Calculations on randomly placed Al vacancies in CuAl (C2/m, monoclinic) (concentration 12% on the aluminum sublattice, 6.0 per 100 sites overall) with PBEsol yield a ρ of 5.47 g/cm³ and a relative volume difference from the pristine crystal with the same number of sites (uncertain by 0.5 percentage points or more) of -2.7 %. Calculations on a Pca2_1 ZrO2 (001) slab in vacuum (6 cation layers) (polar c axis, in-plane lattice parameters relaxed, as-cut surface areas, clean surfaces, faces labeled by the as-cut polarization) with HSE06 on r2SCAN+rVV10 geometries (remark: not checked against measurements) yield a polymorph energy of the bulk from which the slab was cut, measured from the monoclinic (P21/c) bulk of 62.7 meV per cation.